formula, space group, case, functional, γ_surf [J m⁻²]
intermetallic ThNi(111) surface, Pnma, ISPIN = 1, DFT-PBE, 1.31
ordered Ba0.5Sr0.5Ir2(111) surface, F-43m, -, DFT-PBE, 0.87